Calculated properties

r2SCAN run on orthorhombic AlHf₃N (Cmcm, #63) finished: α_a (300 K) = 4.2 ppm/°C, b-axis CTE at 300 K = 9.6 ppm/°C, linear thermal expansion coefficient along the c axis at 300 K = 6.8 ppm/°C
r2SCAN+rVV10 run on tetragonal ordered Mg₀.₅Zn₀.₅Se (P-4m2, #115) finished: α_a (300 K) = 7.1 ppm/°C, b-axis CTE at 300 K = 7.1 ppm/°C, linear thermal expansion coefficient along the c axis at 300 K = 4.4 ppm/°C
r2SCAN run on orthorhombic Ca₂HfO₄ (Pbam, #55) finished: α_a (300 K) = 10.7 ppm/°C, b-axis CTE at 300 K = 9.9 ppm/°C, linear thermal expansion coefficient along the c axis at 300 K = 8.7 ppm/°C
r2SCAN run on CaLu2O4 (Pnma) finished: α_a (300 K) = 18.9 ppm/°C, b-axis CTE at 300 K = 8.6 ppm/°C, linear thermal expansion coefficient along the c axis at 300 K = 6.4 ppm/°C
r2SCAN+rVV10 run on 1T-RhTe₂ finished: α_a (300 K) = 7.4 ppm/°C, b-axis CTE at 300 K = 7.4 ppm/°C, linear thermal expansion coefficient along the c axis at 300 K = 24.0 ppm/°C
r2SCAN+rVV10 run on tetragonal AsCuIn₂Te₂ (I-4m2, #119) finished: α_a (300 K) = 6.8 ppm/°C, b-axis CTE at 300 K = 6.8 ppm/°C, linear thermal expansion coefficient along the c axis at 300 K = 7.8 ppm/°C
r2SCAN run on tetragonal IrO₆Sc₂ (P4₂/mnm, #136) finished: α_a (300 K) = 3.0 ppm/°C, b-axis CTE at 300 K = 3.0 ppm/°C, linear thermal expansion coefficient along the c axis at 300 K = 7.0 ppm/°C
r2SCAN run on trigonal Ba₃CaO₉Ru₂ (P-3m1, #164) finished: α_a (300 K) = 10.3 ppm/°C, b-axis CTE at 300 K = 10.3 ppm/°C, linear thermal expansion coefficient along the c axis at 300 K = 10.3 ppm/°C